U2RhCd8 (space group P4/mmm) by rVV10 -> volume 23.7 Å³/atom
wurtzite-stannite Cu2ZnSiSe4 by PBEsol -> volume 20.8 Å³/atom
ordered Mo0.5W2.5Ta (space group Pm) by MACE-MPA-0 (machine-learned potential) -> volume 16.5 Å³/atom
TaRu3O8 (space group R-3) by r2SCAN -> volume 9.8 Å³/atom